When ZrRbCsF₆ in P3̄m1, #164 (ordered, space group P3̄m1, 100% unlike pairs) is calculated with PET-MAD-S 1.6 (machine-learned potential), the energy of formation is -3.71 eV per atom.
We ran LDA on SnTaBa₂O₆ in P4/mmm, #123 (remark: doubtful: it includes the strain energy of another functional's geometry) and found that its energy of formation is -2.95 eV per atom.
We ran rSCAN on CsCl-type LaHg in Pm-3m and found that its energy of formation is -0.56 eV per atom.
When SnGeS₄ in P3̄m1, #164 is calculated with r2SCAN+rVV10, the energy of formation is -0.43 eV per atom.